Simulation summary

rev-vdW-DF2 predicts that interstitial N in the subsurface of Ni/Si-terminated NiSi(111) (axes b < a < c, the most weakly bound atom of an adsorbed layer of 5.2 N atoms/nm² (4 per cell), with the others left on the surface, most stable site up to 2.15 Å deep) (remark: the layer reconstructs the surface, and other reconstructions may be lower) has a height h of N above the top atoms of the bare surface of -1.37 Å, a d_min(N–Si) of 1.74 Å, a d_min(N–Ni) of 1.89 Å, a distance from N to its nearest N neighbor in the adlayer of 2.93 Å and a net Bader charge of N of -2.08 e. rev-vdW-DF2 gives Si/Ti-terminated Ti₅Si₃(0001) with one outermost Si atom replaced by N a height h of N above the top atoms of the bare surface of -0.51 Å, a N displacement from the ideal lattice site of 0.76 Å, a d_min(N–Ti) of 2.04 Å, a net Bader charge of N of -1.65 e and a Δr_max (host atoms) of 0.55 Å. rev-vdW-DF2 predicts that substitutional N at the Mo site 4.6 Å below the Si-terminated (101̄1) surface of hexagonal MoSi₂ (N relaxes off the site) has a height h of N above the top atoms of the bare surface of -3.40 Å, a N displacement from the ideal lattice site of 1.35 Å, a d_min(N–Si) of 1.83 Å, a net Bader charge of N of -2.03 e and a Δr_max (host atoms) of 0.40 Å. rev-vdW-DF2 gives N_Ru in the first atomic plane of stepped Ru(101̄5) (N relaxes off the site) a height h of N above the top atoms of the bare surface of -0.77 Å, a N displacement from the ideal lattice site of 0.89 Å, a d_min(N–Ru) of 1.96 Å, a net Bader charge of N of -0.86 e and a Δr_max (host atoms) of 0.12 Å. rev-vdW-DF2 predicts that substitutional N at a site 4.6 Å below the Pt(111) surface (N relaxes off the site) has a height h of N above the top atoms of the bare surface of -3.36 Å, a N displacement from the ideal lattice site of 1.22 Å, a d_min(N–Pt) of 1.95 Å, a net Bader charge of N of -0.53 e and a Δr_max (host atoms) of 0.09 Å. rev-vdW-DF2 predicts that an interstitial N atom beneath the θ-CuAl₂(001) surface with Al termination (1.4 N atoms/nm², most stable site up to 2.15 Å deep) has a height h of N above the top atoms of the bare surface of -1.37 Å, a d_min(N–Al) of 1.83 Å and a net Bader charge of N of -2.46 e. rev-vdW-DF2 predicts that the transition state for N diffusion into Mo(111) (1.9 N atoms/nm², between its most stable site up to 2.15 Å deep and that 2.15 to 4.3 Å deep) has a height h of N above the top atoms of the bare surface of -3.74 Å, a d_min(N–Mo) of 1.93 Å and a net Bader charge of N of -1.35 e. rev-vdW-DF2 gives subsurface interstitial N under the Al-terminated RuAl(100) surface (the most weakly bound atom of an adsorbed layer of 5.6 N atoms/nm² (4 per cell), with the others left on the surface, most stable site 2.15 to 4.3 Å deep) a height h of N above the top atoms of the bare surface of -4.23 Å, a d_min(N–Al) of 1.84 Å, a d_min(N–Ru) of 2.10 Å, a distance from N to its nearest N neighbor in the adlayer of 5.55 Å and a net Bader charge of N of -1.63 e.